DFT results

(011)-oriented V<sub>3</sub>B<sub>4</sub> surface [Immm], a half layer of V termination above V and B by r2SCAN meta-GGA => tensile surface stress averaged over directions 1.9 N/m
Sr<sub>2</sub>SnS<sub>4</sub> [Ama2], Sn-on-Sr antisite defect, Wyckoff position 4b at (0.25, 0.19, 0.46) by r²SCAN+rVV10 with HSE06 band edges (remark: further charges may be stable) => zero phonon line (electron capture at charge +1) 2.71 eV, relaxation energy (electron capture at charge +1) 0.69 eV, mean phonon energy (electron capture at charge +1) 26 meV, lower bound on the Huang Rhys factor (electron capture at charge +1) 26.3, classical barrier to nonradiative capture (electron capture at charge +1) 1.46 eV, emission peak if radiative (electron capture at charge +1) 2.01 eV